DFT results

low-density non-crystalline InGaZnO₄ (mass density 5.53 g/cm³), O atom (bonded to 1 In, 1 Ga and 1 Zn; 3.23 Å from the defect) at an O vacancy holding one H (charge -1; as H on metal; the missing O was bonded to 3 In and 1 Ga; nearest metals Ga at 2.0 Å, In at 2.2 Å, In at 2.3 Å, In at 2.7 Å and In at 3.0 Å) | LAK on r²SCAN geometries (remark: such values missed their lab check; a learned potential made the glass; metals trap two of the electrons, and in HSE06 such forms are almost never as stable as charge +1) | quadrupole coupling C_Q of ¹⁷O 3.83 MHz